Task: estimate the SOGGA result for the (010) BiGaSe3 surface (#11) (11.7-Å-thick slab).
Answer: electron affinity (EA) 4.15 eV